MACE-MPA-0 (machine-learned potential) run on Sr3MgO4 in Pm-3m finished: bulk modulus K = 90 GPa
DFT (PBEsol) run on Ba3Ta2O3S4 in P6_3 finished: volume = 22.5 Å³/atom
DFT (LDA) run on AgZnIn2 in R-3m, +2.4% biaxial strain in the (0001) plane finished: mean density of states in a window of roughly ±0.2 eV centred on E_F = 0.331 states/eV per atom
DFT (PBEsol) run on Ti2TaIr in P4/mmm finished: volume = 15.6 Å³/atom